| compound | system | functional | remark | result |
|---|---|---|---|---|
| amorphous phase of In-Ga-Zn-O with 2:2:1 cation stoichiometry | In atom (bonded to 5 O and 1 H; to 5 O without the defect; 2.04 Å from the defect) at interstitial H (charge -1; as H on metal; nearest metals Ga at 1.8 Å, Zn at 1.9 Å, In at 2.0 Å, Ga at 3.3 Å and Zn at 3.7 Å) | HSE06 on r²SCAN geometries | such values missed their lab check, which had only other elements; a learned potential made the glass; usually not the lowest form at this charge; the sign means little, as η is near 1 | C_Q (e²qQ/h) of ¹¹⁵In 214 MHz |
| amorphous phase of In-Ga-Zn-O with 10:1:1 cation stoichiometry | In atom (bonded to 5 O at 2.06 to 2.36 Å), defect-free, quenched sample 3 | HSE06 on r²SCAN geometries | such values missed their lab check, which had only other elements; a learned potential made the glass; the sign means little, as η is near 1 | C_Q (e²qQ/h) of ¹¹⁵In 245 MHz |
| low-density amorphous InGaZnO<sub>4</sub> (5.53 g/cm³) | In atom (bonded to 5 O; to 6 O without the defect; 2.38 Å from the defect) at an O vacancy (charge 0; the missing O was bonded to 3 In and 1 Ga; nearest metals In at 2.2 Å, Ga at 2.2 Å, In at 2.4 Å, In at 2.8 Å and In at 3.0 Å) | HSE06 on r²SCAN geometries | such values missed their lab check, which had only other elements; a learned potential made the glass | C_Q (e²qQ/h) of ¹¹⁵In 147 MHz |
| non-crystalline In<sub>2</sub>O<sub>3</sub> | In atom (bonded to 6 O; 3.56 Å from the defect) at interstitial H (charge -1; as H on metal; nearest metals In at 1.8 Å, In at 2.0 Å, In at 3.1 Å, In at 3.4 Å and In at 3.4 Å) | HSE06 on r²SCAN geometries | such values missed their lab check, which had only other elements; a learned potential made the glass; usually not the lowest form at this charge; includes a lasting rearrangement of the glass; the sign means little, as η is near 1 | C_Q (e²qQ/h) of ¹¹⁵In 141 MHz |
| amorphous In-Ga-Zn oxide (In:Ga:Zn = 5:1:3) | In atom (with a share of the trapped electrons; neighbours O at 2.12, 2.21, 2.22, 2.23 and 2.23 Å; nearest metal Zn at 2.91 Å; 2.06 Å from the defect) at an O vacancy (charge 0; the missing O was bonded to 2 In and 1 Zn; nearest metals In at 1.4 Å, In at 2.1 Å, Zn at 2.2 Å, In at 3.2 Å and Zn at 3.3 Å) | HSE06 on r²SCAN geometries | such values missed their lab check, which had only other elements; a learned potential made the glass; the sign means little, as η is near 1 | C_Q (e²qQ/h) of ¹¹⁵In 92 MHz; EFG tensor asymmetry 0.92 |
| amorphous phase of In-Ga-Zn-O with 2:1:2 cation stoichiometry | In atom (with a share of the trapped electrons; neighbours O at 2.16, 2.26, 2.28, 2.34 and 2.65 Å; nearest metal Ga at 2.59 Å; 4.85 Å from the defect) at interstitial H (charge -1; as a hydroxyl; nearest metals Zn at 2.3 Å, Ga at 2.5 Å, Ga at 2.5 Å, Zn at 2.6 Å and Zn at 2.8 Å) | DFT (r2SCAN) | such values missed their lab check, which had only other elements; a learned potential made the glass; metals trap two of the electrons, and in HSE06 such forms are almost never as stable as charge +1; the sign means little, as η is near 1 | C_Q (e²qQ/h) of ¹¹⁵In 269 MHz; EFG tensor asymmetry 0.90 |
| amorphous phase of In-Ga-Zn-O with 3:1:2 cation stoichiometry | In atom (bonded to 6 O at 2.13 to 2.40 Å), defect-free, quenched sample 7 | DFT (r2SCAN) | such values missed their lab check, which had only other elements; a learned potential made the glass | C_Q (e²qQ/h) of ¹¹⁵In 209 MHz; EFG tensor asymmetry 0.75 |
| amorphous In-Ga-Zn oxide (In:Ga:Zn = 2:1:1) | In atom (bonded to 6 O at 2.09 to 2.36 Å), defect-free, quenched sample 7 | LAK on r²SCAN geometries | such values missed their lab check, which had only other elements; a learned potential made the glass | C_Q (e²qQ/h) of ¹¹⁵In 132 MHz |
| amorphous oxide of In and Ga in the atomic ratio 1:1 | In atom (bonded to 6 O; 3.82 Å from the defect) at interstitial H (charge -1; as a hydroxyl; nearest metals Ga at 2.4 Å, Ga at 2.4 Å, Ga at 2.6 Å, In at 2.9 Å and In at 3.1 Å) | HSE06 on r²SCAN geometries | such values missed their lab check, which had only other elements; a learned potential made the glass; it may ionize in a larger cell; metals trap two of the electrons, and in HSE06 such forms are almost never as stable as charge +1; includes a lasting rearrangement of the glass | C_Q (e²qQ/h) of ¹¹⁵In -374 MHz |
| amorphous oxide of In and Ga in the atomic ratio 2:1 | In atom (bonded to 5 O at 2.09 to 2.52 Å), defect-free, quenched sample 2 | LAK on r²SCAN geometries | such values missed their lab check, which had only other elements; a learned potential made the glass | C_Q (e²qQ/h) of ¹¹⁵In -216 MHz |
| amorphous oxide of In and Zn in the atomic ratio 1:5 | In atom (bonded to 6 O; 3.96 Å from the defect) at interstitial H (charge -1; as a hydroxyl; nearest metals Zn at 2.3 Å, Zn at 2.3 Å, In at 2.5 Å, Zn at 2.6 Å and Zn at 2.6 Å) | DFT (r2SCAN) | such values missed their lab check, which had only other elements; a learned potential made the glass; it may ionize in a larger cell; metals trap two of the electrons, and in HSE06 such forms are almost never as stable as charge +1; includes a lasting rearrangement of the glass | C_Q (e²qQ/h) of ¹¹⁵In 203 MHz; EFG tensor asymmetry 0.77 |
| amorphous phase of In-Ga-Zn-O with 3:2:1 cation stoichiometry | In atom (bonded to 6 O; to 5 O without the defect; 3.11 Å from the defect) at interstitial H (charge -1; as a hydroxyl; nearest metals Zn at 2.5 Å, Ga at 2.5 Å, In at 2.7 Å, In at 2.8 Å and Ga at 3.0 Å) | DFT (r2SCAN) | such values missed their lab check, which had only other elements; a learned potential made the glass; metals trap two of the electrons, and in HSE06 such forms are almost never as stable as charge +1 | C_Q (e²qQ/h) of ¹¹⁵In -263 MHz; EFG tensor asymmetry 0.57 |